reaction 2 MoF6(g) + 4 (CH3)2NNH2(g) → Mo2N(s) + 4 CH3NCH2(g) + 3/2 N2(g) + 12 HF(g) | r2SCAN+rVV10//rev-vdW-DF2 (remark: this method missed its lab check, putting depositions too far uphill) | reaction energy without zero-point or thermal corrections: 4.90 eV | Gibbs free energy of reaction at 200 °C and 1 bar partial pressure of each gas: -4.08 eV | Gibbs free energy of reaction at 300 °C and 1 bar partial pressure of each gas: -5.76 eV | Gibbs free energy of reaction at 400 °C and 1 bar partial pressure of each gas: -7.46 eV
the reaction WO2Cl2(g) + 2/3 NH3(g) → W(s) + 1/3 N2(g) + O2(g) + 2 HCl(g) | rev-vdW-DF2 (remark: this method missed its lab check, putting depositions too far uphill) | reaction energy without zero-point or thermal corrections: 6.20 eV | Gibbs free energy of reaction at 200 °C and 1 bar partial pressure of each gas: 4.98 eV | Gibbs free energy of reaction at 300 °C and 1 bar partial pressure of each gas: 4.77 eV | Gibbs free energy of reaction at 400 °C and 1 bar partial pressure of each gas: 4.56 eV
reaction ZrCpCl3(g) + 2 [AlCl3]2(g) + 13/2 H2(g) → ZrAl3(s) + AlCl3(g) + CpH(g) + 12 HCl(g) | rev-vdW-DF2 (remark: this method missed its lab check, putting depositions too far uphill) | reaction energy without zero-point or thermal corrections: 15.15 eV | Gibbs free energy of reaction at 200 °C and 1 bar partial pressure of each gas: 11.91 eV | Gibbs free energy of reaction at 300 °C and 1 bar partial pressure of each gas: 11.24 eV | Gibbs free energy of reaction at 400 °C and 1 bar partial pressure of each gas: 10.58 eV
the reaction Cu(hfac)(vtms)(g) + 1/2 AlH3(N(CH3)3)(g) → Cu(s) + 1/2 AlH2(hfac)(g) + 1/2 Hhfac(g) + vtms(g) + 1/2 N(CH3)3(g), Hhfac: hexafluoroacetylacetone (enol), hfac: hexafluoroacetylacetonate, vtms: vinyltrimethylsilane, SiC5H12 | r2SCAN+rVV10//rev-vdW-DF2 (remark: this method missed its lab check, putting depositions too far uphill) | reaction energy without zero-point or thermal corrections: -0.47 eV | Gibbs free energy of reaction at 200 °C and 1 bar partial pressure of each gas: -1.33 eV | Gibbs free energy of reaction at 300 °C and 1 bar partial pressure of each gas: -1.50 eV | Gibbs free energy of reaction at 400 °C and 1 bar partial pressure of each gas: -1.67 eV